Simulation summary

the aqueous-phase germanium–silicon bond oxidation of Ge(SiH₃)₃-SiH₃ (a model cluster for SiGe) with H₂O₂ as the oxidant and F⁻ present (multi-step oxidation pathway, 3 extra explicit waters, 1 mol L⁻¹ pre-associated etchant) was studied in ωB97M-V/SMD//B3LYP-D4 (remark: this method missed its lab check; the change with temperature is unreliable; ωB97M-V's barriers for Ge and SiGe are far above those from measured etch rates), where its Gibbs energy barrier at 80 °C (largest rise from the reactants or any minimum reached first) equals 91.2 kJ/mol and its log10 of the Eyring rate per bond in s⁻¹ (80 °C, 1 mol/L of preassociated etchant) equals -0.6. Within r2SCAN-D4/SMD//B3LYP-D4, the Si-O bond-breaking step in wet etching of SiO₂ (modeled by the SiF₃-OSi(OH)₃ cluster) by liquid water (6 additional explicit water molecules, pure water, associative pathway, not the lowest one found) (remark: this method missed its lab check; rough, as a constrained structure stands in for a saddle) is found to have a Gibbs energy barrier at 25 °C (largest rise from the reactants or any minimum reached first) of 36.2 kJ/mol. K substituting for Ni in amorphous Ni₅₀Ta₅₀ (avg. over sites) was studied in r2SCAN meta-GGA (remark: a learned potential made the glass), where its Bader charge of K equals 0.46 e, its Bader volume of K equals 13.4 Å³, its magnetic moment of K equals 0 μB and its distance from K to its nearest atom equals 2.55 Å. the gas-phase dissociative electron attachment e⁻ + NbPhCl4 → NbPhCl3 + Cl⁻ was studied in r2SCAN-D4//ωB97X-D3(BJ) (remark: not checked against measurements), where its thermochemical threshold energy at 0 K equals -0.23 eV. Within PBE0-D3(BJ)/SMD//B3LYP-D4, the aqueous cleavage of the Si-O bond of Si(SiH3)3-OH (a cluster model of silicon) by OH⁻ (microsolvated by 3 extra waters, 1 mol/L etchant, associative route) (remark: this method missed its lab check) is found to have a Gibbs energy barrier at 25 °C (largest rise from the reactants or any minimum reached first) of 60.7 kJ/mol and a log10 of the Eyring rate per bond in s⁻¹ (25 °C, 1 mol/L of etchant) of 2.2. Within LDA on r2SCAN+rVV10 geometries, a short-circuited metal-insulator-metal stack (metal: Pt(111), insulator: wurtzite Al₀.₆₇Sc₀.₃₃N(0001)) (8 cation planes, zigzag-chain alloy, strained fcc platinum electrodes, atomically sharp interfaces, single domain, Ru interlayer substituting the first metal plane of the top electrode, polarization pointing away from the top electrode) (remark: not checked against measurements; an electrode reconstructed) is found to have an out-of-plane electric field in the film (negative if it opposes the polarization) of 3.3 MV/cm. a periodic (111) heterostructure of alternating CaTiO₃ and CaHfO₃ perovskite layers ((m, n) = (1, 1) cation planes, relaxed to stress σ = 0, SG P21/c, pc axes a ≤ b ≤ c, single domain, T = 0 K, const. strain) was studied in GGA-PBEsol (remark: the same calculation in r2SCAN+rVV10 missed its lab check; r2SCAN+rVV10 overestimates undoped CaTiO3's permittivity), where its permittivity between fields of ±1 MV/cm (normal to the layers) equals 50.8, its polarization induced by 1 MV/cm (normal to the layers) equals 4.41 μC/cm² and its energy density stored at 1 MV/cm (normal to the layers) equals 2.19 J/cm³. Within GGA-PBEsol, the band of the antisymmetric C-H stretch of CH3 bonded to N (3 modes per cell) at the reacting site after the step O-H* + Hf(NMe2)4 → O-Hf(NMe2)3* + HNMe2 on MgO(111) covered with bridging OH at 13.1 per square nanometre (simulation cell of 0.9 nm²) (remark: the product may have lower forms) is found to have a mean length of the stretching bonds of 1.106 Å.